According to rev-vdW-DF2//r2SCAN+rVV10, the etch step *MoF3 + *F → MoF4(g) (the Mo is an adatom, and takes F from the terrace) on Mo(110) with 8.0 F/nm² on the terrace (1.12 nm² supercell) (remark: not checked against measurements) has a reaction energy (to the adsorbed products, before desorption) of -0.27 eV.
At the r2SCAN+rVV10//rev-vdW-DF2 level, the reaction Si(CH3)3(OH)* → Si(CH3)2(OH)* + CH3* on Ru(0001) (remark: not checked against measurements) shows a reaction energy (each species adsorbed separately) of -1.04 eV.